- CH3NCH2 adsorbed on Si-terminated Mo3Si(110) precovered with 8.9 C per nm², slab area 1.35 × 10⁻¹⁴ cm² per cell: rev-vdW-DF2 (remark: the surface itself rearranges; may include a further rebuilding of the surface) q_ads (Bader) -0.98 e, work-function difference between the surface with and without the adsorbate -0.19 eV, top harmonic vibrational frequency of the adsorbed species 2989 1/cm